Computed values

Ti5ON4 [Immm] was studied in r²SCAN, where its E_f equals -2.1 eV/atom.
Within r2SCAN+rVV10, WNb2O8 [P2_1/m] is found to have a shear modulus of 60 GPa and a modulus of elasticity in tension of 162 GPa.
olivine-type SnMg2S4 was studied in HSE06, where its theoretical band-gap energy equals 3.2 eV. In experiments on it, the band gap is 2.05 eV (orthorhombic, approximate).
LaSbSe [P4/nmm] was studied in r2SCAN+rVV10, where its net magnetization equals 0.0 Bohr magnetons per atom.
CuBiTe2 [Pnma] was studied in r2SCAN+D4, where its weighted surface energy of the Wulff shape equals 0.35 J m⁻², its area fraction of the dominant facet family in the Wulff shape equals 35 %, its particle flatness (Wulff model) equals 1.38, its equilibrium crystal shape (ECS) elongation equals 1.15, its equilibrium morphology sphericity equals 0.89 and its formation energy E_f of 5 nm NPs equals -0.056 eV/atom.
Within r2SCAN+rVV10, SnIn4Mg4AgTe12 [C2] is found to have a net magnetization of 0.0 Bohr magnetons per atom.
ScBr2 [P6_3/mmc] was studied in HSE06, where its theoretical E_g^dir equals 1.56 eV.
Ga3RbO5 [Pmma] was studied in r²SCAN, where its shear modulus equals 69 GPa and its modulus of elasticity in tension equals 180 GPa.